Computed values

According to HSE06+D3, gadolinium orthoferrite (FeGdO3) has an electronic part of the relative permittivity (εel) of 5.12.